Task: estimate the WC result for Hf$_4$ZrSnN$_8$ (space group Amm2, No. 38) (remark: doubtful: it includes the strain energy of another functional's geometry).
Answer: energy of mixing from Hf2ZrN4 and Hf2SnN4 in the Cmcm structure -7.132 meV/atom